Computed values

| Crystal | Space group | Functional | Energy offset ΔE to the next same-spin valence band [eV] |
|---|---|---|---|
| IrBa2O4 | P4/mmm, tetragonal | r2SCAN meta-GGA | 0.47 |